Calculated properties

ZnSiO3 in Ibam, orthorhombic
functional: PBEsol
E_f: -2.30 eV per atom
experiment: ZnSiO3 (phase not stated): formation enthalpy -1260 kJ/mol (298 K)